Calculated properties

| Crystal | Case | Method | Remark | Initial-state chemical shift of the Zn 1s binding energy from its mean in the defect-free film [eV] | Initial-state Zn 1s core-level binding energy shift relative to the same atom in the defect-free structure [eV] |
|---|---|---|---|---|---|
| reduced-density amorphous InGaZnO₄ (ρ = 4.75 g cm⁻³) | Zn atom (neighbours O at 1.86, 1.93 and 1.96 Å; nearest metal In at 2.98 Å; 3.28 Å from the defect) at interstitial H (charge +1; as a hydroxyl; nearest metals Ga at 2.4 Å, Zn at 2.6 Å, In at 2.7 Å, Ga at 3.2 Å and Zn at 3.3 Å) | DFT (r2SCAN) | not checked against measurements; a learned potential made the glass; includes a lasting rearrangement of the glass; without the cell's charged background, about 0.2 eV higher per unit of positive charge; with the core hole its sign may differ | 0.67 | 1.17 |
| amorphous indium-zinc oxide (1:5 In:Zn) | Zn atom (bonded to 3 O; to 4 O without the defect; 2.32 Å from the defect) at interstitial H (charge -1; as a hydroxyl; nearest metals Zn at 2.2 Å, Zn at 2.3 Å, Zn at 2.4 Å, Zn at 2.4 Å and Zn at 2.5 Å) | DFT (r2SCAN) | not checked against measurements; a learned potential made the glass; metals trap two of the electrons, and in HSE06 such forms are almost never as stable as charge +1; includes a lasting rearrangement of the glass; without the cell's charged background, about 0.2 eV higher per unit of positive charge; with the core hole its sign may differ | 0.86 | 0.68 |
| amorphous InGaZnO_x (In/Ga/Zn molar ratio 1/3/6) | Zn atom (bonded to 4 O; 3.76 Å from the defect) at an O vacancy holding one H (charge -1; as H on metal; the missing O was bonded to 1 In, 1 Ga and 2 Zn; nearest metals Zn at 1.5 Å, Ga at 1.7 Å, Zn at 2.0 Å, In at 2.6 Å and Ga at 3.5 Å) | DFT (r2SCAN) | not checked against measurements; a learned potential made the glass; metals trap two of the electrons, and in HSE06 such forms are almost never as stable as charge +1; without the cell's charged background, about 0.2 eV higher per unit of positive charge; with the core hole its sign may differ | -0.14 | -0.06 |
| amorphous gallium-zinc oxide (1:1 Ga:Zn) | Zn atom (bonded to 3 O and 1 H; to 4 O without the defect; 1.66 Å from the defect) at an O vacancy with one H 4.0 Å away (charge -1; as H on metal; the missing O was bonded to 2 Ga and 2 Zn; the metals nearest to the vacant site are Ga at 1.3 Å, Zn at 1.8 Å, Zn at 2.1 Å, Zn at 3.2 Å and Zn at 3.4 Å) | DFT (r2SCAN) | not checked against measurements; a learned potential made the glass; metals trap two of the electrons; without the cell's charged background, about 0.2 eV higher per unit of positive charge; with the core hole its sign may differ | 0.25 | -0.04 |
| amorphous Ga-Zn oxide (Ga:Zn = 1:5) | Zn atom (bonded to 4 O; 2.45 Å from the defect) at interstitial H (charge +1; as a hydroxyl; nearest metals Zn at 2.4 Å, Zn at 2.5 Å, Zn at 2.6 Å, Zn at 2.8 Å and Zn at 2.8 Å) | DFT (r2SCAN) | not checked against measurements; a learned potential made the glass; without the cell's charged background, about 0.2 eV higher per unit of positive charge; with the core hole its sign may differ | -0.03 | 0.08 |
| amorphous indium-zinc oxide (2:1 In:Zn) | Zn atom (bonded to 4 O; 2.46 Å from the defect) at interstitial H (charge -1; as a hydroxyl; nearest metals Zn at 2.5 Å, Zn at 2.6 Å, In at 2.7 Å, In at 2.8 Å and In at 2.9 Å) | DFT (r2SCAN) | not checked against measurements; a learned potential made the glass; metals trap two of the electrons, and in HSE06 such forms are almost never as stable as charge +1; includes a lasting rearrangement of the glass; without the cell's charged background, about 0.2 eV higher per unit of positive charge; with the core hole its sign may differ | 0.06 | -0.23 |
| amorphous In-Ga-Zn oxide (In:Ga:Zn = 2:3:1) | Zn atom (bonded to 5 O; 3.81 Å from the defect) at interstitial H (charge -1; as H on metal; nearest metals Zn at 1.6 Å, Zn at 1.8 Å, In at 2.6 Å, Ga at 3.1 Å and Ga at 3.4 Å) | DFT (r2SCAN) | not checked against measurements; a learned potential made the glass; usually not the lowest form at this charge; includes a lasting rearrangement of the glass; without the cell's charged background, about 0.2 eV higher per unit of positive charge; with the core hole its sign may differ | 0.20 | -0.13 |
| amorphous InGaZnO_x (In/Ga/Zn molar ratio 1/4/1) | Zn atom (bonded to 5 O; 3.97 Å from the defect) at an O vacancy holding one H (charge +1; as H on metal; the missing O was bonded to 3 Ga and 1 Zn; nearest metals Ga at 1.8 Å, Ga at 2.0 Å, Ga at 2.4 Å, Zn at 2.6 Å and Ga at 3.6 Å) | DFT (r2SCAN) | not checked against measurements; a learned potential made the glass; without the cell's charged background, about 0.2 eV higher per unit of positive charge; with the core hole its sign may differ | -0.37 | 0.04 |
| amorphous In-Zn oxide (In:Zn = 1:1) | Zn atom (bonded to 4 O; 3.85 Å from the defect) at an O vacancy (charge +2; the missing O was bonded to 4 In; nearest metals In at 2.6 Å, In at 2.7 Å, In at 2.7 Å, In at 2.8 Å and Zn at 3.4 Å) | DFT (r2SCAN) | not checked against measurements; a learned potential made the glass; includes a lasting rearrangement of the glass; without the cell's charged background, about 0.2 eV higher per unit of positive charge; with the core hole its sign may differ | 0.18 | -0.02 |
| amorphous InGaZnO_x (In/Ga/Zn molar ratio 1/3/2) | Zn atom (bonded to 4 O; 3.08 Å from the defect) at interstitial H (charge +1; as a hydroxyl; nearest metals Ga at 2.4 Å, Zn at 2.6 Å, Ga at 2.7 Å, Ga at 2.9 Å and Zn at 3.0 Å) | DFT (r2SCAN) | not checked against measurements; a learned potential made the glass; without the cell's charged background, about 0.2 eV higher per unit of positive charge; with the core hole its sign may differ | -0.48 | 0.02 |
| amorphous InGaZnO_x (In/Ga/Zn molar ratio 2/1/3) | Zn atom (bonded to 5 O; to 4 O without the defect; 3.81 Å from the defect) at an O vacancy holding one H (charge +1; as H on metal; the missing O was bonded to 1 In and 2 Zn; nearest metals Zn at 1.8 Å, In at 2.0 Å, Zn at 2.6 Å, Zn at 3.4 Å and Zn at 3.4 Å) | DFT (r2SCAN) | not checked against measurements; a learned potential made the glass; without the cell's charged background, about 0.2 eV higher per unit of positive charge; with the core hole its sign may differ | -0.33 | 0.07 |
| amorphous InGaZnO_x (In/Ga/Zn molar ratio 3/1/1) | Zn atom (with a share of the trapped electrons; neighbours O at 2.07, 2.14, 2.19 and 2.27 Å; nearest metal Zn at 2.73 Å; 1.46 Å from the defect) at an O vacancy (charge 0; the missing O was bonded to 2 In and 2 Zn; nearest metals Zn at 1.4 Å, Zn at 1.5 Å, In at 2.4 Å, In at 2.6 Å and Zn at 3.6 Å) | DFT (r2SCAN) | not checked against measurements; a learned potential made the glass; with the core hole its sign may differ | 1.04 | 1.09 |
| amorphous InGaZnO_x (In/Ga/Zn molar ratio 10/1/1) | Zn atom (bonded to 4 O; 3.88 Å from the defect) at an O vacancy holding two H (charge 0; as two H on metals; the missing O was bonded to 3 In and 1 Ga; nearest metals Ga at 1.8 Å, In at 2.3 Å, In at 2.4 Å, In at 2.5 Å and In at 3.6 Å) | DFT (r2SCAN) | not checked against measurements; a learned potential made the glass; includes a lasting rearrangement of the glass; with the core hole its sign may differ | 0.00 | -0.34 |
| amorphous In-Ga-Zn oxide (In:Ga:Zn = 1:1:4) | Zn atom (bonded to 4 O and 1 H; to 4 O without the defect; 2.19 Å from the defect) at an O vacancy holding two H (charge 0; as two H on metals; the missing O was bonded to 1 In, 1 Ga and 2 Zn; nearest metals Ga at 1.8 Å, Zn at 2.1 Å, In at 2.4 Å, Zn at 2.6 Å and Ga at 3.3 Å) | DFT (r2SCAN) | not checked against measurements; a learned potential made the glass; with the core hole its sign may differ | 0.03 | 0.00 |
| amorphous indium-zinc oxide (1:2 In:Zn) | Zn atom (bonded to 4 O; 2.48 Å from the defect) at interstitial H (charge -1; as a hydroxyl; nearest metals Zn at 2.2 Å, Zn at 2.4 Å, Zn at 2.5 Å, Zn at 2.5 Å and Zn at 2.6 Å) | DFT (r2SCAN) | not checked against measurements; a learned potential made the glass; it may ionize in a larger cell; metals trap two of the electrons, and in HSE06 such forms are almost never as stable as charge +1; includes a lasting rearrangement of the glass; without the cell's charged background, about 0.2 eV higher per unit of positive charge; with the core hole its sign may differ | 0.08 | 0.13 |
| amorphous indium-zinc oxide (1:3 In:Zn) | Zn atom (neighbours O at 1.95, 1.98, 1.99 and 2.07 Å; nearest metal Zn at 2.81 Å; 2.43 Å from the defect) at interstitial H (charge +1; as a hydroxyl; nearest metals Zn at 2.4 Å, Zn at 2.4 Å, Zn at 2.6 Å, In at 2.6 Å and In at 2.9 Å) | DFT (r2SCAN) | not checked against measurements; a learned potential made the glass; without the cell's charged background, about 0.2 eV higher per unit of positive charge; with the core hole its sign may differ | -0.04 | 0.41 |
| amorphous gallium-zinc oxide (1:2 Ga:Zn) | Zn atom (bonded to 5 O; 2.62 Å from the defect) at an O vacancy (charge +2; the missing O was bonded to 4 Zn; nearest metals Zn at 2.2 Å, Zn at 2.6 Å, Zn at 2.8 Å, Ga at 3.1 Å and Zn at 3.3 Å) | DFT (r2SCAN) | not checked against measurements; a learned potential made the glass; includes a lasting rearrangement of the glass; without the cell's charged background, about 0.2 eV higher per unit of positive charge; with the core hole its sign may differ | 0.53 | 0.21 |
| amorphous In-Ga-Zn oxide (In:Ga:Zn = 2:1:2) | Zn atom (bonded to 4 O; 2.91 Å from the defect) at an O vacancy with one H 2.2 Å away (charge -1; as H on metal; the missing O was bonded to 2 In and 1 Zn; the metals nearest to the vacant site are Zn at 1.7 Å, In at 2.0 Å, In at 2.4 Å, Zn at 2.9 Å and Ga at 3.5 Å) | DFT (r2SCAN) | not checked against measurements; a learned potential made the glass; metals trap two of the electrons, and in HSE06 such forms are almost never as stable as charge +1; without the cell's charged background, about 0.2 eV higher per unit of positive charge; with the core hole its sign may differ | 0.27 | 0.28 |
| amorphous gallium-zinc oxide (2:1 Ga:Zn) | Zn atom (bonded to 4 O; 3.71 Å from the defect) at an O vacancy holding one H (charge -1; as H on metal; the missing O was bonded to 3 Ga; nearest metals Ga at 1.2 Å, Ga at 1.8 Å, Ga at 2.8 Å, Ga at 2.9 Å and Zn at 3.5 Å) | DFT (r2SCAN) | not checked against measurements; a learned potential made the glass; metals trap two of the electrons; without the cell's charged background, about 0.2 eV higher per unit of positive charge; with the core hole its sign may differ | -0.34 | -0.07 |
| amorphous In-Ga-Zn oxide (In:Ga:Zn = 1:2:1) | Zn atom (bonded to 4 O; 2.79 Å from the defect) at an O vacancy (charge 0; the missing O was bonded to 1 In and 2 Ga; nearest metals Ga at 1.6 Å, In at 1.9 Å, Ga at 2.4 Å, Zn at 2.8 Å and In at 3.6 Å) | DFT (r2SCAN) | not checked against measurements; a learned potential made the glass; with the core hole its sign may differ | -0.06 | 0.15 |
| amorphous In-Zn oxide (In:Zn = 5:1) | Zn atom (bonded to 4 O; to 5 O without the defect; 3.75 Å from the defect) at interstitial H (charge -1; as a hydroxyl; nearest metals Zn at 2.2 Å, In at 2.4 Å, In at 2.5 Å, In at 2.7 Å and In at 3.1 Å) | DFT (r2SCAN) | not checked against measurements; a learned potential made the glass; the structure isn't a minimum in HSE06; it may ionize in a larger cell; metals trap two of the electrons, and in HSE06 such forms are almost never as stable as charge +1; includes a lasting rearrangement of the glass; without the cell's charged background, about 0.2 eV higher per unit of positive charge; with the core hole its sign may differ | 0.01 | 0.17 |
| amorphous InGaZnO_x (In/Ga/Zn molar ratio 5/1/3) | Zn atom (with a share of the trapped electrons; neighbours O at 2.00, 2.02 and 2.03 Å; nearest metal Ga at 2.46 Å; 1.57 Å from the defect) at an O vacancy (charge 0; the missing O was bonded to 1 In, 1 Ga and 1 Zn; nearest metals Ga at 1.4 Å, Zn at 1.6 Å, In at 2.1 Å, Zn at 3.3 Å and Zn at 3.4 Å) | DFT (r2SCAN) | not checked against measurements; a learned potential made the glass; with the core hole its sign may differ | 0.70 | 0.76 |
| amorphous Ga-Zn oxide (Ga:Zn = 5:1) | Zn atom (bonded to 5 O; to 4 O without the defect; 2.51 Å from the defect) at interstitial H (charge -1; as a hydroxyl; nearest metals Ga at 2.4 Å, Zn at 2.5 Å, Zn at 2.5 Å, Ga at 2.6 Å and Ga at 2.7 Å) | DFT (r2SCAN) | not checked against measurements; a learned potential made the glass; metals trap two of the electrons; includes a lasting rearrangement of the glass; without the cell's charged background, about 0.2 eV higher per unit of positive charge; with the core hole its sign may differ | 0.40 | 0.33 |
| amorphous InGaZnO_x (In/Ga/Zn molar ratio 1/1/2) | Zn atom (neighbours O at 1.86, 1.89 and 1.96 Å; nearest metal Ga at 2.94 Å; 2.38 Å from the defect) at an O vacancy (charge +2; the missing O was bonded to 1 In and 2 Zn; nearest metals Zn at 2.0 Å, Zn at 2.4 Å, In at 2.7 Å, Ga at 3.1 Å and Ga at 3.5 Å) | DFT (r2SCAN) | not checked against measurements; a learned potential made the glass; without the cell's charged background, about 0.2 eV higher per unit of positive charge; with the core hole its sign may differ | 1.03 | 0.81 |